DFT results

At the r2SCAN+rVV10 level, Sn3SSe5 (P3m1) shows a lowest Γ-point phonon frequency excluding acoustic modes (imaginary reported as negative) of 19.14 cm⁻¹.
According to HSE03, Cr7Al2 intermetallic (#164) has a calculated energy gap of 0.00 eV.
At the LDA level, Ca2PdAu (Amm2) (remark: doubtful: it includes the strain energy of another functional's geometry) shows a heat of formation of -0.74 eV per atom.
At the HSE06 level, La2PdZnAs2O2 (#115) (under biaxial strain of +1.6% in the (110) plane) shows a volume of 19.2 A^3/atom.